DFT results

* the reaction AlBr* → Al* + Br* on Mo(321): r2SCAN+rVV10//rev-vdW-DF2 (remark: this method puts whole depositions too far uphill) reaction energy (each species adsorbed separately) -0.44 eV
* reaction Al(CH3)2Cl* + RhF6* → Al(CH3)2ClF* + RhF5* on the Al/Rh-terminated RhAl(110) surface: optB88-vdW//rev-vdW-DF2 (remark: this method puts whole depositions too far uphill) reaction energy (each species adsorbed separately) -3.96 eV
* amorphous SiO2 with 4.1 OH per nm², reaction [CH3O3S]* + MoO2Cl2 → Cl* + [CH3O3S]MoO2Cl at a full inhibitor layer of methanesulfonic acid (bound by MeSO3H + OH* → CH3SO3* + H2O; 3.4 per nm²), 1.45 nm² cell: r2SCAN+rVV10 (remark: not checked against measurements; one patch of a glass that a learned potential made; the slab has a lower form) reaction energy (from the separated reactants to the adsorbed products) -0.09 eV, reaction energy (from the separated reactants to the separated products) 0.66 eV
* O-transfer step from adsorbed CH2CO to the Ru(10-15) surface, CH2CO* → CH2C* + O*: optB88-vdW//rev-vdW-DF2 (remark: not checked against measurements) reaction energy (each species adsorbed separately) -1.06 eV